{"formula": "CaBi2TiO6", "sg": "R3", "case": "at 6 GPa", "xc": "DFT (PBEsol)", "total (electronic + ionic) dielectric constant": 34}
{"formula": "NaCl-type TlBr", "xc": "DFT (r2SCAN)", "total (electronic + ionic) dielectric constant": 17, "experiment": "TlBr (Pm-3m): static permittivity = 29.8 (table mostly at 300 K)"}
{"formula": "KAlTe2", "sg": "C2", "case": "on the lattice of KAlSe2", "xc": "DFT (PBEsol)", "total (electronic + ionic) dielectric constant": 8}
{"formula": "CdZnCa4As4", "sg": "Cm, no. 8", "xc": "DFT (PBEsol)", "remark": "doubtful", "total (electronic + ionic) dielectric constant": 19}
{"formula": "NaGaGeS4", "sg": "I-4", "xc": "DFT (PBEsol)", "total (electronic + ionic) dielectric constant": 8}
{"formula": "WBa2O5", "sg": "Pnma, no. 62", "case": "+2% strain applied along the [001] axis", "xc": "DFT (PBEsol)", "total (electronic + ionic) dielectric constant": 55}
{"formula": "ReRb2CsO4", "sg": "I-4, no. 82", "case": "(001) plane strained biaxially by +2.4%, remaining dimensions unchanged", "xc": "DFT (r2SCAN)", "total (electronic + ionic) dielectric constant": 10}
{"formula": "SnTi2Sr3O9", "sg": "P-3m1, no. 164", "case": "-2.4% strain applied along the [11-20] axis", "xc": "DFT (r2SCAN)", "total (electronic + ionic) dielectric constant": 85}
{"formula": "Ba3SiO5", "sg": "P-43m, no. 215", "xc": "DFT (PBEsol)", "total (electronic + ionic) dielectric constant": 16}
{"formula": "SnAlAgS4", "sg": "I-4, no. 82", "xc": "DFT (PBEsol)", "total (electronic + ionic) dielectric constant": 10}
{"formula": "AlKCs2Cl6", "sg": "Fm-3m, no. 225", "xc": "r2SCAN+D3(BJ)", "total (electronic + ionic) dielectric constant": 6}
{"formula": "SnGeSi2O8", "sg": "Cmmm, no. 65", "xc": "DFT (PBEsol)", "total (electronic + ionic) dielectric constant": 14}
{"formula": "Ba6SeSTe4", "sg": "C2/m, no. 12", "xc": "DFT (PBEsol)", "total (electronic + ionic) dielectric constant": 14}
{"formula": "SrCaO2", "sg": "I41/amd", "case": "+1.5% uniaxial strain along [110]", "xc": "DFT (r2SCAN)", "total (electronic + ionic) dielectric constant": 22}
{"formula": "Al5P2As3", "sg": "I-4m2, no. 119", "case": "at 1.5 GPa", "xc": "r2SCAN+D4", "total (electronic + ionic) dielectric constant": 10}
{"formula": "LuOH", "sg": "R-3m", "xc": "r2SCAN+D3(BJ)", "total (electronic + ionic) dielectric constant": 14}